Computed values

- Fe, (111) film, about 7 Å thick: DFT (PBEsol) density of states within about 0.2 eV of the Fermi level 1.312 states/eV per atom, spin polarisation near the Fermi level 10.52 %, largest spin moment on one atom 2.725 μB
- SnSi3 [R3m], (11-20) surface, 4.0 Å film, hydrogen-capped: DFT (PBEsol) electron affinity 3.06 eV
- ordered Zr₀.₅Ti₀.₅O₂(001) surface [I4₁/a], thickness t = 5.2 Å: SevenNet-l3i5 (machine-learned potential) surface energy 0.71 J/m2
- L11 AgPt(101̄0) surface, thickness t = 4.9 Å: DFT (PBEsol) work function 5.33 eV
- cubic Laves phase Pd₂Ca, Cd on the Pd site, 1 out of 16: DFT (PBE) density of states within about 0.4 eV of the Fermi level 0.498 states/eV per atom
- NiIrSi₂(100) surface [Pmn2₁], thickness t = 7.0 Å: PET-OMat-S (machine-learned potential) surface energy 1.84 J/m2
- SnSiO4 [P-421m], neutral Si vacancy, 24-atom cell, from the pure elements: PBEsol+D3 (remark: doubtful: it includes the strain energy of another functional's geometry) formation energy 13.46 eV
- FeB-type ZrSi(100) surface, thickness t = 10.4 Å: r2SCAN meta-GGA (remark: doubtful: it includes the strain energy of another functional's geometry) surface energy 2.48 J/m2
- Zn5S2Se2Te [Imm2], (100) surface, 8.0 Å film: r²SCAN+D3(BJ) ionization potential 5.44 eV
- ordered InSe₀.₇₅S₀.₂₅ [P3m1], neutral Se on the In site (site 3 of 4), 32-atom supercell, elemental reference states: PBE+D3 (remark: doubtful: it includes the strain energy of another functional's geometry) formation energy 2.22 eV
- SnSc₂O₅(001) surface [Cmcm], thickness t = 15.7 Å: DFT (PBEsol) surface energy 1.41 J/m2
- Al2Te3 [R3], neutral Te vacancy (site 3 of 4), 30-atom cell: r²SCAN+D3(BJ) mean outward shift of the defect site's first shell of neighbours -0.323 Å, largest shift of a host atom 0.328 Å
- β-tin-type InSb [I-4m2], (100) surface, 17.4 Å film: DFT (PBEsol) surface energy 0.46 J/m2
- ordered Mo₀.₇₅W₀.₂₅Si₂(010) surface [Immm], thickness t = 11.7 Å: DFT (PBEsol) surface energy 2.67 J/m2
- ordered TiSi₀.₅Ge₀.₅(010) surface [Cmmm], thickness t = 4.3 Å: vdW-DF-C09 (remark: doubtful: it includes the strain energy of another functional's geometry) surface energy 1.36 J/m2
- TaN, (11-20) film, about 7 Å thick, with Nb for the outermost Ta: DFT (PBE) mean distance to the nearest neighbour 2.154 Å, height between the outermost atoms 5.734 Å, distance from a replaced site to the nearest atom of the rest of the film 2.071 Å